First-principles data

monoclinic HfO2 (P2_1/c, monoclinic), copper interstitial defect, spin-polarized, total moment 0 μB at charge state +3 and 1 μB at charge state +2
functional: HISS
remark: such values missed their lab check
relaxation energy in charge state +3, from the equilibrium geometry of charge state +2: 1.12 eV
Huang–Rhys factor on the q = +3 potential energy surface, starting from the q = +2 structure: 22
effective phonon frequency ħΩ for charge state +3 in the +3/+2 configuration coordinate diagram: 45 meV
relaxation energy in charge state +2, from the equilibrium geometry of charge state +3: 1.24 eV
Huang–Rhys factor on the q = +2 potential energy surface, starting from the q = +3 structure: 25
effective phonon frequency ħΩ for charge state +2 in the +3/+2 configuration coordinate diagram: 44 meV

YPd (Cmcm)
functional: r²SCAN
remark: not checked against measurements
ballistic conductance per unit area across the (001) plane: 0.739 ×10¹⁵ S/m²
ballistic conductance per unit area across the (100) plane: 0.566 ×10¹⁵ S/m²
ballistic conductance per unit area across the (010) plane: 0.405 ×10¹⁵ S/m²
ballistic conductance per unit area across the (110) plane: 0.569 ×10¹⁵ S/m²
ballistic conductance per unit area across the (101) plane: 0.687 ×10¹⁵ S/m²
ballistic conductance per unit area across the (011) plane: 0.695 ×10¹⁵ S/m²

beta-Ga2O3 (C2/m, monoclinic), carbon at the oxygen position, at the O site with 3 Ga neighbors (average distance 1.87 Å), spin moment 1 μB in the +1 charge state and 0 μB in the 0 charge state
functional: HSE06
remark: one charge is never the lowest (negative U); such values missed their lab check
relaxation energy in charge state +1, from the equilibrium geometry of charge state 0: 1.24 eV
Huang–Rhys factor on the q = +1 potential energy surface, starting from the q = 0 structure: 29
effective phonon frequency ħΩ for charge state +1 in the +1/0 configuration coordinate diagram: 37 meV
relaxation energy in charge state 0, from the equilibrium geometry of charge state +1: 1.48 eV
Huang–Rhys factor on the q = 0 potential energy surface, starting from the q = +1 structure: 31
effective phonon frequency ħΩ for charge state 0 in the +1/0 configuration coordinate diagram: 44 meV

Si3N4, Si recoil, β-Si3N4 structure, PKA coordinated by 4 N, 182-atom supercell, 0 K, recoil direction [-0.9 -0.1 1 -0.09], 56° from the direction to a bonded neighbor, impact parameter 1.3 Å with the N atom 3.0 Å ahead
functional: r2SCAN molecular dynamics
remark: not checked against measurements; the damage is inferred, as a replacement chain ran right across the periodic cell; from the kinematics of one head-on collision with a free atom
minimum incident Xe ion energy to transfer the threshold displacement energy (any surviving defect): 133 eV
threshold electron energy for any lasting knock-on damage: 618 keV